According to PBE+D4, rhombohedral arsenic (uniaxial strain ε = -2.4% along [1-100]) has a strain energy of 4.054 meV per atom and an axial stress under uniaxial loading (tensile positive) of -2.690 GPa.
According to PBEsol, TiGeC2 [P63mc] (under biaxial strain of +1.6% in the (0001) plane, other dimensions fixed) has a strain energy of 8.249 meV per atom and a mean in-plane stress (negative in compression) of 6.266 GPa.
At the CHGNet 0.3.0 (machine-learned potential) level, Ga2AsSb [R3m] (+1.5% uniaxial strain along [0001]) shows a strain energy of 0.567 meV per atom and an axial stress under uniaxial loading (tensile positive) of 0.450 GPa.
According to PET-MAD-S 1.6 (machine-learned potential), MoReS2Te2 [Imm2] (-1% biaxial strain parallel to (010)) has a strain energy of 1.613 meV per atom and a mean in-plane stress (negative in compression) of -1.211 GPa.
According to PBE, In6P4SbAs [C2] (strained +5.4% in shear between [100] and [010]) has a strain energy of 8.941 meV per atom and a shear stress component of 1.906 GPa.
According to MACE-MPA-0 (machine-learned potential), Re2FeCu [Pmm2] (uniaxial strain ε = -3.6% along [001]) has a strain energy of 12.36 meV per atom and an axial stress under uniaxial loading (tensile positive) of -7.928 GPa.
According to GFN1-xTB (tight binding), CuPt-ordered GaAlAs2 [R3m] (+2% biaxial strain in the (0001) plane, other dimensions held) has a strain energy of 7.758 meV per atom and a mean in-plane stress (negative in compression) of 2.579 GPa.
According to PBEsol, TiO2 (titanium(IV) oxide) [P3121] (uniaxial strain ε = +0.8% along [1-100]) has a strain energy of 0.140 meV per atom and an axial stress under uniaxial loading (tensile positive) of 0.389 GPa.